Calculated properties

| Formula | Symmetry | Method | Remark | Result |
|---|---|---|---|---|
| Ir<sub>7</sub>Fe | Fm-3m | DFT-r2SCAN | - | maximum local moment m<sub>max</sub> 3.40 μ_B; spontaneous magnetization 0.00 T; absolute DOS spin polarization at E<sub>F</sub> 0.0 %; min(E<sub>non</sub>-FM) − E<sub>FM</sub> -100 meV per magnetic atom |
| Y3Al4C5 | P63/mmc | DFT-r2SCAN | - | maximum local moment m<sub>max</sub> 0.17 μ_B; spontaneous magnetization 0.05 T; absolute DOS spin polarization at E<sub>F</sub> 12 % |
| TcF3 | R-3c | DFT-r2SCAN | - | maximum local moment m<sub>max</sub> 1.24 μ_B; absolute DOS spin polarization at E<sub>F</sub> 0.0 % |
| NiYbN | P4<sub>2</sub>/mmc | DFT-r2SCAN | the magnetic order is undecided | maximum local moment m<sub>max</sub> 0.13 μ_B; spontaneous magnetization 0.00 T; absolute DOS spin polarization at E<sub>F</sub> 29 %; min(E<sub>non</sub>-FM) − E<sub>FM</sub> -0.1 meV per magnetic atom |
| Rh<sub>3</sub>ThB<sub>2</sub> | P6/mmm | r2SCAN+rVV10 | the magnetic order is undecided | maximum local moment m<sub>max</sub> 0.12 μ_B; spontaneous magnetization 0.04 T; absolute DOS spin polarization at E<sub>F</sub> 10 %; min(E<sub>non</sub>-FM) − E<sub>FM</sub> 0.0 meV per magnetic atom |
| CrRb<sub>2</sub>Cl<sub>6</sub> | I4/mmm | r2SCAN+rVV10 | - | maximum local moment m<sub>max</sub> 1.97 μ_B; spontaneous magnetization 0.00 T; min(E<sub>non</sub>-FM) − E<sub>FM</sub> -2 meV per magnetic atom |
| LaNi5H3 | P6mm | DFT-r2SCAN | the magnetic order is undecided | maximum local moment m<sub>max</sub> 0.24 μ_B; spontaneous magnetization 0.00 T; absolute DOS spin polarization at E<sub>F</sub> 0.0 %; min(E<sub>non</sub>-FM) − E<sub>FM</sub> -1 meV per magnetic atom |
| MnSn2F6 | P1 | DFT-r2SCAN | - | maximum local moment m<sub>max</sub> 4.18 μ_B; spontaneous magnetization 0.00 T; min(E<sub>non</sub>-FM) − E<sub>FM</sub> -17 meV per magnetic atom |
| InZr<sub>2</sub>Sc | P4/mmm | DFT-r2SCAN | - | maximum local moment m<sub>max</sub> 0.39 μ_B; spontaneous magnetization 0.00 T; absolute DOS spin polarization at E<sub>F</sub> 0.0 %; min(E<sub>non</sub>-FM) − E<sub>FM</sub> -9 meV per magnetic atom |
| Rh<sub>2</sub>LaSb<sub>2</sub> | P4/nmm | DFT-r2SCAN | the magnetic order is undecided | maximum local moment m<sub>max</sub> 0.40 μ_B; spontaneous magnetization 0.00 T; absolute DOS spin polarization at E<sub>F</sub> 0.0 %; min(E<sub>non</sub>-FM) − E<sub>FM</sub> 0.0 meV per magnetic atom |
| IrPdO<sub>4</sub> | P2/m | DFT-r2SCAN | - | maximum local moment m<sub>max</sub> 0.43 μ_B; spontaneous magnetization 0.00 T; absolute DOS spin polarization at E<sub>F</sub> 0.0 %; min(E<sub>non</sub>-FM) − E<sub>FM</sub> -33 meV per magnetic atom |
| MnNi<sub>3</sub>O<sub>4</sub> | R-3m | r2SCAN+U | - | maximum local moment m<sub>max</sub> 4.19 μ_B; spontaneous magnetization 0.00 T; min(E<sub>non</sub>-FM) − E<sub>FM</sub> -103 meV per magnetic atom |
| HfTiH3 | Pma2 | DFT-r2SCAN | the magnetic order is undecided | maximum local moment m<sub>max</sub> 0.18 μ_B; spontaneous magnetization 0.00 T; absolute DOS spin polarization at E<sub>F</sub> 0.0 %; min(E<sub>non</sub>-FM) − E<sub>FM</sub> -1 meV per magnetic atom |
| CdNiCa<sub>2</sub> | Cmcm | DFT-r2SCAN | the magnetic order is undecided | maximum local moment m<sub>max</sub> 0.26 μ_B; spontaneous magnetization 0.00 T; absolute DOS spin polarization at E<sub>F</sub> 0.0 %; min(E<sub>non</sub>-FM) − E<sub>FM</sub> -1 meV per magnetic atom |
| U<sub>3</sub>ThB<sub>8</sub> | P6/mmm | DFT-r2SCAN | the magnetic order is undecided | maximum local moment m<sub>max</sub> 1.08 μ_B; spontaneous magnetization 0.00 T; absolute DOS spin polarization at E<sub>F</sub> 0.0 %; min(E<sub>non</sub>-FM) − E<sub>FM</sub> -3 meV per magnetic atom |
| Ba5Ga | P-62m | DFT-r2SCAN | - | maximum local moment m<sub>max</sub> 0.17 μ_B; spontaneous magnetization 0.00 T; absolute DOS spin polarization at E<sub>F</sub> 0.0 % |